DFT results

Compound  Case  Method  Remark  Initial-state Hf 4f binding-energy shift from the perfect crystal (one atom 2.8 Å from the defect's centre) [eV]  Initial-state Hf 4f binding-energy shift from the perfect crystal (one atom 3.2 Å from the defect's centre) [eV]  Initial-state Hf 4f binding-energy shift from the perfect crystal (one atom 4.5 Å from the defect's centre) [eV]
baddeleyite-type HfO2  yttrium–copper defect pair (Y_Hf–Cu_i), charge state +2  r2SCAN  such values missed their lab check, which had only other elements  0.50  0.51  0.63